Computed values

Q: What does r²SCAN give for tetragonal Al7C [P4/mmm]?
A: The density ρ is 2.51 g/cm³, the ΔE vs. competing phases is 320 meV atom⁻¹, the cohesive energy is 3.84 eV per atom and the DOS at EF is 0.33 per eV per atom.

Task: estimate the r²SCAN result for tetragonal Mn3B [P4_2/n].
Answer: density ρ 7.09 g/cm³, ΔE vs. competing phases 64 meV atom⁻¹, cohesive energy 4.14 eV per atom and DOS at EF 0.45 per eV per atom

Q: What does r²SCAN give for monoclinic YSm2LiTe5 [C2/m]?
A: The density ρ is 5.71 g/cm³ and the ΔE vs. competing phases is 4 meV atom⁻¹.

Q: What does r²SCAN give for hexagonal Zn4MoNb [P6_3mc]?
A: The density ρ is 8.80 g/cm³, the cohesive energy is 3.16 eV per atom and the DOS at EF is 0.306 per eV per atom.

Q: What does r²SCAN give for MgSiO3 post-perovskite?
A: The density ρ is 4.10 g/cm³, the ΔE vs. competing phases is 246 meV atom⁻¹ and the cohesive energy is 5.80 eV per atom.
In experiments on MgSiO3 (enstatite, Pbca), the density is 3.19 g/cm³ (initial density before shock).

Task: estimate the r²SCAN result for trigonal Al2Mn3V [P-3m1].
Answer: density ρ 5.30 g/cm³, ΔE vs. competing phases -3 meV atom⁻¹, cohesive energy 3.94 eV per atom and DOS at EF 0.19 per eV per atom

Q: What does r²SCAN give for orthorhombic Ti2Hf2ScAuBa6O18 [Immm]?
A: The density ρ is 7.30 g/cm³, the ΔE vs. competing phases is 13 meV atom⁻¹ and the cohesive energy is 6.22 eV per atom.

Q: What does r2SCAN+rVV10 give for orthorhombic V2RuO7 [Cmcm]?
A: The density ρ is 3.81 g/cm³ and the cohesive energy is 5.73 eV per atom.

Q: What does r2SCAN+U give for tetragonal VRuO4 [I4_1md]?
A: The density ρ is 5.85 g/cm³ and the DOS at EF is 0.237 per eV per atom.

Q: What does r²SCAN give for trigonal IrMnV4 [P3m1]?
A: The density ρ is 9.48 g/cm³, the cohesive energy is 5.19 eV per atom and the DOS at EF is 0.533 per eV per atom.

Task: estimate the r²SCAN result for TlAgF4 [P21/c].
Answer: density ρ 7.07 g/cm³, ΔE vs. competing phases 20 meV atom⁻¹ and cohesive energy 3.14 eV per atom

Task: estimate the r²SCAN result for ScRu3Ge [P21/m].
Answer: density ρ 9.20 g/cm³, ΔE vs. competing phases 106 meV atom⁻¹, cohesive energy 5.76 eV per atom and DOS at EF 0.75 per eV per atom